Computed values

| crystal | space group | theory | result |
|---|---|---|---|
| Si₄Ta₂TiW | Pmm2 | r2SCAN | density 9.597 g/cm³; mean distance to the nearest neighbour 2.612 Å; lattice constant a 3.027 Å; lattice constant b 7.976 Å; mean distance from the W site to its 12 nearest neighbours 2.789 Å |
| Si₂TaTi₂ | P4/mbm | r2SCAN | density 7.270 g/cm³; mean distance to the nearest neighbour 2.501 Å; lattice constant a 6.681 Å; lattice constant c 3.407 Å; mean distance from the Ta site to its 4 nearest neighbours 2.636 Å |